Simulation summary

HfB2 (space group No. 191), oxygen interstitial migration, highest-energy TS for 3D migration, O neighbors: 2 B by DFT (r2SCAN) → shortest O-B distance 1.42 Å, distance of O from the nearest ideal B site 1.10 Å, length of O's hop 1.14 Å
ZrB2 (space group No. 191), oxygen interstitial defect, another low-energy configuration, O with 1 neighboring B, 1.29 Å from the closest B site of the perfect crystal by DFT (r2SCAN) → shortest O-B distance 1.42 Å